Simulation summary

According to r²SCAN, Co5Cu3 in R-3m (remark: doubtful: it includes the strain energy of another functional's geometry) has an energy of formation of 0.12 eV/atom.
At the PBEsol level, CoSn4 in P4/nbm (+0.5% biaxial strain in the (001) plane) shows a volume of 21.8 Å³/atom.